Computed values

We ran HSE06+D3(BJ) on a two-dimensional structure of PtS2 (space group #186) (2 monolayers) and found that its fraction of incident light absorbed by the unsupported film at 589 nm is 0.031 % and its fraction of incident light absorbed by the unsupported film at 193 nm is 11.56 %. When the (001) face of NaCl-type KBr (d_slab = 9.8 Å) is calculated with GGA-PBEsol, the fraction of incident light absorbed by the unsupported film at 589 nm is 0.000 % and the fraction of incident light absorbed by the unsupported film at 193 nm is 8.355 %. When the (001) face of pyrite-type SiN2 (d_slab = 8.9 Å) is calculated with GGA-PBEsol, the fraction of incident light absorbed by the unsupported film at 589 nm is 0.000 % and the fraction of incident light absorbed by the unsupported film at 193 nm is 14.31 %. When a two-dimensional structure of SnPtS2Se2 (space group #12) (2 monolayers) is calculated with mTASK, the fraction of incident light absorbed by the unsupported film at 589 nm is 0.841 % and the fraction of incident light absorbed by the unsupported film at 193 nm is 19.30 %. We ran r²SCAN on a (100) film of Rb2AuCuTe2 (about 8 Å thick (on the ordered crystal's own axes), with Cs for the outermost Rb) (remark: doubtful) and found that its fraction of incident light absorbed by the unsupported film at 589 nm is 4.116 %. When the (10-10) face of Ta2Nb (space group #164) (d_slab = 16.1 Å) is calculated with r²SCAN (remark: doubtful: two programs disagree under PBEsol), the fraction of incident light absorbed by the unsupported film at 589 nm is 23.29 %. When the (100) face of PbSnO3 (space group #12) (d_slab = 18.8 Å) is calculated with r²SCAN, the fraction of incident light absorbed by the unsupported film at 589 nm is 0.000 % and the fraction of incident light absorbed by the unsupported film at 193 nm is 21.55 %. When a sheet of HfSSe (space group P21/m) (2 layers) is calculated with r2SCAN+D3(BJ), the fraction of incident light absorbed by the unsupported film at 589 nm is 9.315 % and the fraction of incident light absorbed by the unsupported film at 193 nm is 25.59 %. We ran rev-vdW-DF2 on a sheet of NbO2I (space group Pnma) (2 layers) and found that its fraction of incident light absorbed by the unsupported film at 589 nm is 6.727 % and its fraction of incident light absorbed by the unsupported film at 193 nm is 21.52 %. We ran r²SCAN on the (010) surface of Zn2HfO4 (space group Pbam) (9.6 Å film) and found that its fraction of incident light absorbed by the unsupported film at 589 nm is 0.000 % and its fraction of incident light absorbed by the unsupported film at 193 nm is 17.31 %. We ran HSE on the (001) face of LiCaSb (space group #62) (d_slab = 16.4 Å) and found that its fraction of incident light absorbed by the unsupported film at 589 nm is 10.09 % and its fraction of incident light absorbed by the unsupported film at 193 nm is 18.55 %. We ran HSEsol on the (100) face of HgS (space group #31) (d_slab = 15.3 Å) and found that its fraction of incident light absorbed by the unsupported film at 589 nm is 2.210 % and its fraction of incident light absorbed by the unsupported film at 193 nm is 23.86 %. When a sheet of BSe (space group R-3m) (1 layer) is calculated with HSE12, the fraction of incident light absorbed by the unsupported film at 589 nm is 0.000 % and the fraction of incident light absorbed by the unsupported film at 193 nm is 16.90 %. When a two-dimensional structure of AlB3N2P2 (space group #8) (2 monolayers) is calculated with r2SCAN+D3(BJ), the fraction of incident light absorbed by the unsupported film at 589 nm is 0.001 % and the fraction of incident light absorbed by the unsupported film at 193 nm is 24.18 %. We ran HSEsol on a two-dimensional structure of WMoSTe3 (space group #11) (1 monolayer) and found that its fraction of incident light absorbed by the unsupported film at 589 nm is 8.390 % and its fraction of incident light absorbed by the unsupported film at 193 nm is 14.29 %. When the (010) face of CsH2I (space group #59) (d_slab = 11.1 Å) is calculated with HSE, the fraction of incident light absorbed by the unsupported film at 589 nm is 0.000 % and the fraction of incident light absorbed by the unsupported film at 193 nm is 11.69 %.